Calculated properties

## NaGdAg8Cd2Sn4Se8S8 (C2), (001) surface
r2SCAN+rVV10 results
surface energy: 0.44 J/m2